GGA-PBE run on PdTe2 [P-3m1], (10-10) surface, 17.7 Å film finished: average nearest-neighbor distance = 2.686 Å, slab thickness between the outermost nuclei = 16.46 Å, smallest interatomic separation = 2.674 Å
GGA-PBEsol run on trigonal GaBNSb [P3m1, No. 156], (11-20) face, t_film = 6.9 Å finished: average nearest-neighbor distance = 1.778 Å, slab thickness between the outermost nuclei = 6.234 Å, smallest interatomic separation = 1.401 Å